When the (100) surface of SmSbO4 (P21/c) is calculated with r2SCAN, the E_surf is 1.13 J/m2.
When hexagonal DyHI2 (P6_3/mmc) is calculated with r2SCAN+rVV10, the D_calc is 6.54 g/cc and the decomposition energy ΔEd (compound minus competing phases) is -65 meV atom⁻¹.
When C at an interstitial site (C_i) in B3 magnesium telluride is calculated with the study of a defect (r2SCAN+rVV10, against HSE06's band edges), the formation energy of the defect with the Fermi level at mid-gap, under growth conditions that favour it is 5.16 eV and the ΔEf of the interstitial (EF at mid-gap, μ of the pure element) is 5.16 eV.
When BiMg2O4 (Fd-3m) is calculated with r2SCAN, the total magnetic moment per atom is 0.00 μB/atom.
We ran r2SCAN on the (312) facet of cubic Nb6PtCu (Pm-3) and found that its E_surf is 2.51 J/m2.
When orthorhombic MgCoNi (Cmcm) is calculated with r2SCAN, the calculated band-gap energy is 0.00 eV.
We ran r2SCAN+rVV10 on monoclinic BiFeO (P2/c) and found that its D_calc is 8.45 g/cc, its decomposition energy ΔEd (compound minus competing phases) is 233 meV atom⁻¹, its cohesive energy of the solid is 4.19 eV per atom and its density of states at the Fermi level is 0.60 per eV per atom.
We ran r2SCAN on a dilute W solute in TaV2C2 (R-3m) and found that its E_sol(W) is 0.53 eV, its enthalpy of solution of W at saturation is 0.55 eV and its relaxation volume of the W solute is 1.8 Å^3.
We ran the study of doping limits (r2SCAN+rVV10, against HSE06's band edges) on orthorhombic HgCd2SeS2 (Cmc2_1) and found that its n-type doping limit below the CBM is -0.50 eV, its p-type doping limit relative to the valence band maximum is 0.12 eV and its max(n-type doping limit below CBM, p-type doping limit above VBM) is 0.12 eV.
When tetragonal neodymium(III) arsenate (NdAsO4) (I4_1/a) is calculated with r2SCAN+rVV10, the D_calc is 6.22 g/cc and the decomposition energy ΔEd (compound minus competing phases) is -211 meV atom⁻¹.
We ran r2SCAN+rVV10 on tetragonal Li2HgGeSe4 (I-42m) and found that its total magnetic moment per atom is 0.00 μB/atom.
We ran the study of doping limits (r2SCAN+rVV10, against HSE06's band edges) on cubic IrAsTe (P2_13) and found that its n-type doping limit below the CBM is 0.05 eV, its p-type doping limit relative to the valence band maximum is 0.22 eV and its lower of the n-type and p-type doping limits is 0.05 eV.